{"compound": "Co3Ni2Ir", "space_group": "Amm2", "method": "r2SCAN meta-GGA", "G-modulus [GPa]": 94, "E [GPa]": 250}
{"compound": "Al13O20", "space_group": "C2/m", "method": "r2SCAN meta-GGA", "atomic volume [Å³ per atom]": 9.5}
{"compound": "Tl2CdO2", "space_group": "P-3m1", "method": "r2SCAN meta-GGA", "atomic volume [Å³ per atom]": 19.1}
{"compound": "VMo7PdAu3", "space_group": "P4_2mc, No. 105", "method": "r2SCAN meta-GGA", "D_calc [g cm⁻³]": 12.51, "decomposition energy ΔEd (compound minus competing phases) [meV/atom]": 225, "crystal binding energy relative to isolated atoms [eV/atom]": 4.72, "DOS at EF [per eV per atom]": 0.61}
{"compound": "Lu12Zr10GeSiO42", "space_group": "Cm, No. 8", "method": "r2SCAN meta-GGA", "D_calc [g cm⁻³]": 6.23, "decomposition energy ΔEd (compound minus competing phases) [meV/atom]": 122}
{"compound": "SnSbTeSI", "space_group": "R-3m, No. 166", "method": "r2SCAN+rVV10", "atomic volume [Å³ per atom]": 31.4}
{"compound": "Na3Dy4Cu24PtO32", "space_group": "Cm, No. 8", "method": "r2SCAN+U", "atomic volume [Å³ per atom]": 10.8}
{"compound": "Pb6Y2HfSn2Te13", "space_group": "P-1", "method": "r2SCAN+rVV10", "atomic volume [Å³ per atom]": 34.5}
{"compound": "ScCu14Al", "space_group": "Amm2, No. 38", "method": "r2SCAN meta-GGA", "D_calc [g cm⁻³]": 8.18, "decomposition energy ΔEd (compound minus competing phases) [meV/atom]": 31, "crystal binding energy relative to isolated atoms [eV/atom]": 3.97, "DOS at EF [per eV per atom]": 0.30}
{"compound": "AgHg2InS4", "space_group": "I-42m, No. 121", "method": "r2SCAN+rVV10", "E_form [eV/atom]": -0.38}
{"compound": "BiHf17Sn6O48", "space_group": "P2", "method": "HSE06 hybrid DFT", "calculated band gap [eV]": 1.79}
{"compound": "RbV7O16", "space_group": "P1, No. 1", "method": "r2SCAN meta-GGA", "remark": "the magnetic order is undecided", "total magnetic moment per atom [μB/atom]": 0.00}
{"compound": "YZrRe2Os2", "space_group": "C2/m, No. 12", "system": "(001) face", "method": "r2SCAN meta-GGA", "electron work function [eV]": 2.57}
{"compound": "BaYS2", "space_group": "R-3m, No. 166", "method": "r2SCAN meta-GGA", "total magnetic moment per atom [μB/atom]": 0.00}
{"compound": "Pd2ZnSi", "space_group": "P2_1, No. 4", "system": "(010) face", "method": "r2SCAN meta-GGA", "E_surf [J m-2]": 1.23}
{"compound": "Ca2MoO4", "space_group": "Pbca", "system": "no spin", "method": "r2SCAN meta-GGA", "E_form [eV/atom]": -2.71}